DFT results

r²SCAN+U run on KCaNpBr6 in P-31c finished: opposite-spin valence band edge below the VBM = 1.48 eV, CBM offset between the two spin channels = 0.85 eV